First-principles data

| Crystal | Symmetry | Case | Theory | Remark | Result |
|---|---|---|---|---|---|
| Zr2W2N3 | C2/m | ε_[100] = -1.6%, uniaxial | PBEsol | - | D(E) averaged from about 0.2 eV below to about 0.2 eV above E_F 0.261 states/eV per atom; E_strained − E_unstrained 2.906 meV atom⁻¹; uniaxial normal stress (compression negative) -4.921 GPa |
| Zr2NiAu3 | P4mm | - | MACE-MPA-0 (machine-learned potential) | - | Hill shear modulus 37.53 GPa; E_VRH 104.1 GPa; elastic stiffness constant C11 161.5 GPa; elastic stiffness constant C12 150.1 GPa; elastic stiffness constant C13 126.3 GPa; elastic stiffness constant C33 277.6 GPa |
| MnNi6Zn | P-6m2 | -1.2% uniaxial strain along [1-100] | OFR2 | - | magnetic moment 0.78 Bohr magnetons per atom |
| MgV2O5 | Cmcm | ε_[001] = -1.2%, uniaxial | PBEsol | - | directional harmonic mean hole mass ⟨1/m_h*⟩⁻¹ 3.781 mₑ; largest local magnetic moment (spin contribution) 0.983 μ_B; E_strained − E_unstrained 0.695 meV atom⁻¹; uniaxial normal stress (compression negative) -1.320 GPa |
| C18H10Te4 | P-1 | - | SevenNet-0+D3(BJ) (machine-learned potential) | - | Hill shear modulus 4.98 GPa; E_VRH 13.09 GPa; Poisson's ratio (Voigt–Reuss–Hill average) 0.313 |
| CSe2 | Pa-3 | under an applied pressure of 2 GPa | HSEsol | - | calculated energy gap 2.72 eV |
| Fe7Mn3 | P3m1 | - | r2SCAN | doubtful: the cells may be in different spin or electronic states, so their differences needn't come from the stated change | ΔH_f 0.60 eV atom⁻¹ |
| VIrCoGa | F-43m | - | PBEsol | - | atomic volume 12.8 Å³ per atom |
| ScNi2Si3 | I4/mmm | +1% uniaxial strain along [100] | N12 | - | atomic volume 13.6 Å³ per atom |
| ordered CdS0.5Se0.5 | Cccm | - | r2SCAN | - | relative energy vs. I41/amd ordering 0.148 meV atom⁻¹ |
| A15 Cr3Pt | - | (111) biaxial strain, ε = +1.5% | r2SCAN | - | D(E) averaged from about 0.2 eV below to about 0.2 eV above E_F 1.434 states/eV per atom; E_strained − E_unstrained 4.392 meV atom⁻¹; average in-plane stress (σ_xx + σ_yy)/2 (tensile > 0) 3.859 GPa |
| Zr2Ti5C3N4 | R3m | - | PET-OMat-S (machine-learned potential) | - | elastic stiffness constant C44 165.4 GPa; Poisson's ratio (Voigt–Reuss–Hill average) 0.240; isotropic aggregate V_P 8.940 km/s; polycrystalline shear wave velocity 5.228 km/s; elastic-constant Debye temperature T_D 784.5 K |
| NiGe | Pm-3m | - | r2SCAN | - | D(E) averaged from about 0.2 eV below to about 0.2 eV above E_F 0.458 states/eV per atom; mean carrier speed at the Fermi energy 6.697 10⁵ m/s; Hill shear modulus 9.90 GPa; E_VRH 29.08 GPa; Poisson's ratio (Voigt–Reuss–Hill average) 0.468; isotropic aggregate V_P 4.396 km/s |
| TiCoGe | P-62m | under an applied pressure of 5 GPa | r2SCAN | - | D(E) averaged from about 0.2 eV below to about 0.2 eV above E_F 0.581 states/eV per atom; spin polarization around the Fermi energy 14.95 %; largest local magnetic moment (spin contribution) 0.569 μ_B |
| Ru2Ni | C2/m | - | SevenNet-0 (machine-learned potential) | - | lowest optical-branch frequency at the BZ center (negative for an imaginary mode) 66.25 cm^-1 |
| SrMg6As2 | P4/mmm | under an applied pressure of 3 GPa | OFR2 | - | calculated energy gap 0.00 eV |
| Hf2NbS3Te3 | P3m1 | (0001) biaxial strain, ε = -3% | HSE12 | - | calculated energy gap 0.00 eV |
| SbGaSeTe2 | R3m | - | r2SCAN+D3(BJ) | - | a-axis lattice constant 4.057 Å; unit-cell edge length c 29.58 Å; ρ 6.211 g/cm3; mean nearest-neighbour (NN) spacing 2.834 Å |
| AuH4WNTe4 | I-4 | - | LDA | - | atomic volume 19.5 Å³ per atom |
| SnPbAs2 | R3m | - | HSE06 | - | calculated energy gap 0.00 eV |
| Ti2Sb2TeSe | Imm2 | under an applied pressure of 1 GPa | PBEsol | - | atomic volume 21.2 Å³ per atom |
| Cu2CoS3 | Pmmn | - | r2SCAN | - | ρ 4.368 g/cm3; mean nearest-neighbour (NN) spacing 2.148 Å; a-axis lattice constant 3.746 Å; b-axis length 11.22 Å; unit-cell edge length c 5.102 Å; average distance from the S site to its 4 nearest neighbors 2.222 Å |
| V4AuAlB2 | P-6m2 | using the V4AuAlC2 cell parameters | HSE06 | - | D(E) averaged from about 0.2 eV below to about 0.2 eV above E_F 0.289 states/eV per atom |
| Sr2MgMoO6 | P-1 | - | MS-PBEl | - | median optical transition energy E_med 7.602 eV |